First-principles data

Compound & Symmetry & Case & Functional & Remark & Result \\
\hline
Hg$_3$Mg$_5$ & P6$_3$/mcm & r2SCAN structure & r2SCAN + SOC & - & ballistic conductance per unit area across the (0001) plane 0.417 ×10¹⁵ S/m²; ballistic conductance per unit area across the (10$\bar{1}$0) plane 0.364 ×10¹⁵ S/m²; ballistic conductance per unit area across the (11$\bar{2}$0) plane 0.362 ×10¹⁵ S/m²; ballistic conductance per unit area across the (10$\bar{1}$1) plane 0.410 ×10¹⁵ S/m² \\
monoclinic Ga$_2$O$_3$ & - & C at an interstitial site (C$_{\mathrm{i}}$), charge +3, spin 1/2, about Cs symmetry, nucleus: O with 1 C at 1.37 Å and 2 Ga at 1.97 to 2.15 Å, 1.37 Å from the atom with the most spin, mean of 2 alike & HSE06 & this charge is never the stable one & smallest-magnitude principal value of the ¹⁷O hyperfine tensor -11.0 MHz; ¹⁷O A-tensor eigenvalue of intermediate magnitude -12.3 MHz; ¹⁷O A-tensor eigenvalue of largest magnitude -66.0 MHz; core-polarization contribution to the ¹⁷O isotropic hyperfine coupling constant 12.7 MHz \\
unmodified copper (100) & - & ordered monolayer of the amine C4H11N (R-NH2 → RNH2*, R = butyl), 4.51 molecules per nm², 2 per cell & optB88-vdW on rev-vdW-DF2 geometries & not checked against measurements; not every molecule is bonded to the surface & energy of reaction per attached molecule starting from the unfunctionalised substrate and the gas (negative if downhill) -1.09 eV \\
4H-SiC & P63mc & N on C's site next to interstitial F, in its lowest form at each charge & HSE06 & not checked against measurements & V$_{rel}$ (q = 0) 5.7 Å^3; slope of the defect formation energy versus biaxial strain in the (001) plane (tensile positive) for charge state 0 -156 meV/%; strain sensitivity of the defect formation energy under [100] uniaxial tensile stress, signed minimum over orientations (q = 0) -67 meV/%; maximum ∂E$_{form}$/∂ε over orientations, uniaxial tension along [100] with lateral relaxation, charge state 0 -59 meV/% \\